First-principles data

Within r2SCAN meta-GGA, Tl2BaCdF6 (P21/c) is found to have a cell volume per atom of 19.8 Å^3/atom.
CsCr(PO₄)₂ (P-3, No. 147) was studied in HSE06 hybrid DFT, where its maximum absolute local magnetic moment on Cr (atomic-sphere integration) equals 1.59 μB.
Within r2SCAN meta-GGA, Y2FeCoSi2 (P-4m2) is found to have a perceptual lightness L* of 71, an a* (CIELAB colour) of 3, a colour coordinate b* of 7 and a C* value in CIELAB color space of 7.
Within r2SCAN+U, Ti₄VO₈ (P1, No. 1) is found to have a ratio of bulk modulus to shear modulus of 1.49, a speed of sound (longitudinal) of 7.15 km/s, a speed of sound (transverse waves) of 4.26 km/s, a mean sound velocity vm of 4.71 km/s, a Debye temperature θD of 622 K and a κ_min of 1.7 W/m·K.
Within r2SCAN meta-GGA, Eu₂ScSbO₆ (Fm-3m, No. 225) is found to have a magnitude of the spin contribution to the europium magnetic moment in the presence of SOC of 6.85 μB and a total spin mag. moment incl. SO coupling of 13.96 μB per formula unit.
Rh7Ir2 (P-31m) was studied in r2SCAN meta-GGA, where its interband contribution to ε2 at 0.5 eV equals 142, its interband contribution to ε2 at 0.75 eV equals 77, its interband contribution to ε2 at 1 eV equals 57, its interband contribution to ε2 at 1.25 eV equals 51, its interband contribution to ε2 at 1.5 eV equals 48 and its interband contribution to ε2 at 2 eV equals 35.
Within r2SCAN meta-GGA, La₂RuIrB₂N₂ (P-4m2, No. 115) is found to have an electric field gradient (EFG) Vzz at nitrogen nuclei of -0.56 ×10²¹ V/m², an electric field gradient asymmetry η at the nitrogen nucleus of 0.10, a magnitude of CQ(N) of 0.278 MHz and a highest nuclear quadrupole resonance frequency of nitrogen of 0.215 MHz.
Within r2SCAN meta-GGA, Ta₂VCr₃ (R-3m, No. 166) is found to have an average atomic basin volume of tantalum from Bader analysis of 15.9 Å^3, an average atomic basin volume of vanadium from Bader analysis of 11.4 Å^3 and an average atomic basin volume of chromium from Bader analysis of 13.5 Å^3.
Within r2SCAN+rVV10, Tl₅Al₃Se₈ (P-42m, No. 111) is found to have an average Tl Bader charge of 0.61 e, an average Al Bader charge of 2.21 e and an average Se Bader charge of -1.21 e.
YCu2Sn2 (P21/m) was studied in r2SCAN meta-GGA, where its E_form equals -0.38 eV/atom.
Within r2SCAN meta-GGA, FeNi₁₄P (P4/mmm, No. 123) is found to have an electric field gradient (EFG) Vzz at iron nuclei of -0.94 ×10²¹ V/m², an electric field gradient asymmetry η at the iron nucleus of 0.00, an electric field gradient (EFG) Vzz at phosphorus nuclei of -0.71 ×10²¹ V/m² and an electric field gradient asymmetry η at the phosphorus nucleus of 0.00.
Within r2SCAN meta-GGA, K2CeSi3O9 (P63/m) is found to have an average atomic basin volume of potassium from Bader analysis of 21.3 Å^3, an average atomic basin volume of cerium from Bader analysis of 15.8 Å^3, an average atomic basin volume of silicon from Bader analysis of 2.8 Å^3 and an average atomic basin volume of oxygen from Bader analysis of 17.9 Å^3.